Compound	Space group	Case	Theory	Remark	Formation enthalpy [eV per atom]
Ag1 Na1 O1	R3m	-	r2SCAN meta-GGA	doubtful: it relaxed to a cell whose proportions differ from the given one's by over 8%	-0.63
Mg1 O2 Zn1	P3m1	P3m1 site ordering, fraction of unlike pairs = 25%	SevenNet-0 (machine-learned potential)	-	-2.07
Hg1 Mg1 Se2	P6<sub>3</sub>mc	-	r2SCAN+rVV10	doubtful: it includes the strain energy of another functional's geometry	-0.82
B1 In1 P2	P3m1	-	PET-OMat-S (machine-learned potential)	-	0.15
Cr3 N1 Pt1	Pm-3m	spin-polarized, FM	DFT (PBE)	-	-0.31
Al1 C4 Si1 Ti6	P-6m2	-	PW91	doubtful: it includes the strain energy of another functional's geometry	-0.89
Cd1 Co2 Mg1 O4	Pm	-	DFT (PBE)	not the ground state	-1.21
EuVO2S	P4/mmm	-	DFT (PBEsol)	-	-2.23